crystal	space group	case	method	wavenumber of the lowest-lying optical phonon at the Brillouin zone centre (negative if imaginary) [1/cm]
Cd4SnS5	I4/mmm, tetragonal	external pressure of 0.5 GPa	DFT (PBEsol)	40.46